DFT results

two-atom system of uncharged Xe and La in free space, lowest-lying state found, unrestricted orbitals
functional: scalar-relativistic CCSD(T)
remark: less sure, as one determinant describes the pair poorly; unlike r2SCAN's
net number of unpaired spins (1.4 Å apart): 1